Computed values

Q: What does DFT-r2SCAN give for C substituting for O (site 2 of 4) in α-Cu3V2O8 (space group P-1) (1 in 16) (remark: doubtful: the moment doesn't fit the electron count, so bands are partly filled on this k-mesh)?
A: The net spin moment of the cell is 3.862 μB and the largest spin moment on one atom is 0.652 μB.

Task: estimate the DFT-r2SCAN result for a neutral vacancy on the As sublattice (next to 3 Pd and 6 Y) in YPdAs (space group P31m, no. 157) (supercell size: 27 atoms) (remark: doubtful: the moment doesn't fit the electron count, so bands are partly filled on this k-mesh).
Answer: net spin moment of the cell 0.549 μB and largest spin moment on one atom 0.034 μB

Q: What does DFT (LDA) give for a Ta-for-Fe substitution (site 2 of 2) in iron disilicide (FeSi2) (space group Cmce, no. 64) (site fraction 1/16) (remark: doubtful: the moment doesn't fit the electron count, so bands are partly filled on this k-mesh)?
A: The net spin moment of the cell is 0.842 μB and the largest spin moment on one atom is 0.284 μB.

Task: estimate the r2SCAN+rVV10 result for Bi substituting for Hg in MgHgO2 (space group R-3m) (1 in 13).
Answer: net spin moment of the cell 1 μB and largest spin moment on one atom 0.089 μB

Task: estimate the r2SCAN+D3(BJ) result for a Rh-for-W substitution in tungstenite (tungsten disulfide) (space group P6_3/mmc, no. 194) (site fraction 1/8) (remark: doubtful).
Answer: net spin moment of the cell 3 μB and largest spin moment on one atom 1.061 μB

Q: What does PBEsol+SOC give for a Rh-for-Si substitution in zirconium silicate (ZrSiO4) (space group I4_1/amd, no. 141) (25% Rh doping)?
A: The net spin moment of the cell is 0.985 μB, the largest spin moment on one atom is 0.545 μB and the largest orbital moment on one atom, in size is 0.031 μB.

Task: estimate the AM05 result for a Ge-for-Ga substitution in MnAu2Ga (space group Fm-3m, no. 225) (site fraction 1/8) (remark: doubtful).
Answer: net spin moment of the cell 32.39 μB

Task: estimate the rev-vdW-DF2 result for a Si-for-P substitution in SnP2O6F2 (space group P-3, no. 147) (site fraction 1/6).
Answer: net spin moment of the cell 1 μB and largest spin moment on one atom 0.225 μB

Task: estimate the DFT-r2SCAN result for a neutral vacancy on the Na sublattice (site 1 of 2) in Na2TlBiI6 (space group R3, no. 146) (supercell size: 30 atoms) (remark: doubtful: the moment doesn't fit the electron count, so bands are partly filled on this k-mesh).
Answer: net spin moment of the cell 0.778 μB and largest spin moment on one atom 0.151 μB

Q: What does r2SCAN+D3(BJ)-ATM give for S substituting for Cl in RhTe6Cl3 (space group R-3c) (1 in 12) (remark: doubtful)?
A: The net spin moment of the cell is 0.500 μB and the largest spin moment on one atom is 0.080 μB.

Task: estimate the AK13 result for Co substituting for Ga in GaS (space group R-3m) (1 in 14).
Answer: net spin moment of the cell 1.997 μB and largest spin moment on one atom 2.059 μB

Q: What does TASK give for a P-for-O substitution (site 1 of 3) in hexagonal perovskite Ba5Ta4O15 (site fraction 1/15) (remark: doubtful)?
A: The net spin moment of the cell is 0.388 μB and the largest spin moment on one atom is 0.138 μB.

Task: estimate the DFT-r2SCAN result for a Be-for-Si substitution in zinc metasilicate (ZnSiO3) (space group Ibam, no. 72) (site fraction 1/8).
Answer: net spin moment of the cell 2 μB and largest spin moment on one atom 0.440 μB

Task: estimate the DFT (LDA) result for a P-for-S substitution (next to 3 Bi) in Bi3SbS3Te3 (space group Cm, no. 8) (site fraction 1/9) (remark: doubtful).
Answer: net spin moment of the cell 0.000 μB and largest spin moment on one atom 0.000 μB

Task: estimate the DFT-PBEsol result for a neutral P interstitial in Ga4Al4N7P (space group Cm) (32-atom cell) (remark: doubtful).
Answer: net spin moment of the cell 0.500 μB and largest spin moment on one atom 0.072 μB

Task: estimate the r2SCAN+D3(BJ)-ATM result for a Ti-for-Sc substitution (site 3 of 4) in Sc5In3N8 (space group P2/m, no. 10) (site fraction 1/10) (remark: doubtful: the moment doesn't fit the electron count, so bands are partly filled on this k-mesh).
Answer: net spin moment of the cell 0.875 μB and largest spin moment on one atom 0.566 μB

Q: What does DFT-PBEsol give for a Ca-for-Na substitution in RbNa2AuO2 (space group Pnnm, no. 58) (site fraction 1/16) (remark: doubtful)?
A: The net spin moment of the cell is 0.249 μB and the largest spin moment on one atom is 0.006 μB.

Q: What does DFT-HSE06 give for a S-for-Sb substitution in SrMn2Sb2 (space group P-3m1, no. 164) (site fraction 1/12) (remark: doubtful)?
A: The net spin moment of the cell is 0.500 μB and the largest spin moment on one atom is 4.409 μB.

Task: estimate the PBEsol+SOC result for a Gd-for-In substitution in cadmium indate (CdIn2O4) (space group I4_1/amd, no. 141) (site fraction 1/8).
Answer: net spin moment of the cell 6.954 μB, largest spin moment on one atom 6.719 μB and largest orbital moment on one atom, in size 0.020 μB

Task: estimate the DFT-PBEsol result for Sb substituting for Mg in Mg2PN3 (space group Cmc21) (1 in 16).
Answer: net spin moment of the cell 1 μB and largest spin moment on one atom 0.180 μB

Task: estimate the DFT-PBEsol result for an Y-for-Nb substitution in palmierite-type Ba3Nb2O8 (site fraction 1/4).
Answer: net spin moment of the cell 2 μB and largest spin moment on one atom 0.494 μB

Q: What does r2SCAN+rVV10 give for a neutral native Ta interstitial in lutetium tantalate (LuTaO4) (space group P2_1/c, no. 14) (supercell size: 48 atoms)?
A: The net spin moment of the cell is 1 μB and the largest spin moment on one atom is 0.204 μB.

Q: What does DFT-r2SCAN give for neutral antisite Ti on the Ru sublattice (site 2 of 3) in Ti2Ru3Sb2 (space group R3m, no. 160) (supercell size: 28 atoms) (remark: doubtful: the moment doesn't fit the electron count, so bands are partly filled on this k-mesh)?
A: The net spin moment of the cell is 3.441 μB and the largest spin moment on one atom is 1.201 μB.

Task: estimate the DFT-HSE06 result for a vanadium-for-Mo substitution in MoCuAl4 (space group P4/mmm, no. 123) (site fraction 1/4) (remark: doubtful).
Answer: net spin moment of the cell 0.440 μB